Computed values

Y2H2ClI3 (P3m1), neutral Y vacancy (site 1 of 2), 32-atom cell by r2SCAN+D3(BJ) (remark: doubtful: the moment doesn't fit the electron count, so bands are partly filled on this k-mesh) → net μ_spin per cell 2.556 μB, largest local magnetic moment (spin contribution) 0.245 μB
CuIr2Zn5 (I4/mmm), Ru_Ir center, 1 out of 8 by r2SCAN-L → DOS near E_F (about ±0.4 eV) 0.342 states/eV per atom
GaAlNP (Pmc21) by PBEsol → bulk elastic modulus 122 GPa
Ta3NbSe3S3 (Pm) by r2SCAN → enthalpy of formation -1.04 eV/atom
Ir2PdZr (P4/mmm) by TM → DOS near E_F (about ±0.4 eV) 0.686 states/eV per atom
Ta7NbN8 (P-6m2) by OFR2 (remark: doubtful: it includes the strain energy of another functional's geometry) → enthalpy of formation -1.30 eV/atom
H2SSeY2 (P-3m1) by PET-OMAD-S (machine-learned potential) → enthalpy of formation -1.58 eV/atom
CaGePt(001) surface (P213), 9.6 Å thin film by PET-OMat-S (machine-learned potential) → surface energy 0.88 J/m²
GeNi5(100) surface (Cmmm), 10.6 Å thin film by MACE-MPA-0 (machine-learned potential) → surface energy 2.34 J/m²
MnO6WZn2 (R3), neutral Mn_Zn center (6-fold site), 40-atom simulation cell by PBEsol+DMFT (remark: not the ground state) → largest long-lived d-shell local moment in the paramagnetic state 4.812 μB, highest instantaneous on-site magnetic moment of the d electrons 4.831 μB
MgZr3Pt2PdIn2 (Cm), neutral Zr interstitial, 27-atom cell, from the pure elements by PBEsol → formation energy 3.29 eV
HfSb2 (Pnnm), (010) surface, 18.7 Å film by SG4 (remark: doubtful: it includes the strain energy of another functional's geometry) → surface energy 1.06 J/m²